Computed values

[r2SCAN+rVV10] substitutional P (for Al) at the NiAl(110)‖BLG coincidence interface, interfacial area of 1.04 nm² per solute, 9:20 surface-cell matching, rotated 30°, strains of 0.8% and -1.2% applied to the graphene (remark: not checked against measurements; an idealized interface, with no sites tried inside the graphene): ΔE_seg for the lowest-energy segregation site, bulk NiAl substitutional reference (negative = attractive) = -1.13 eV
[DFT (PBEsol)] Mo-for-Al substitution at the coincidence-site-lattice interface of NiAl(110) with O-terminated α-quartz SiO2(0001), A = 1.74 nm² per solute, coincidence lattice of 15:8 surface meshes, azimuthal rotation 30°, SiO2 strained by 2.9% and 0.8% (remark: not checked against measurements; an idealized interface, with no sites tried inside the SiO2; the partner has distorted): ΔE_seg for the lowest-energy segregation site, bulk NiAl substitutional reference (negative = attractive) = -0.56 eV
[r2SCAN meta-GGA] W-for-Ni substitution at the Σ5 (210)[001] symmetric tilt grain boundary in NiAl of CsCl type, substitutional at the most compressed Ni site, one solute per 0.73 nm² (remark: not checked against measurements): ΔE_seg from a substitutional site in bulk NiAl (negative = attractive) = -0.36 eV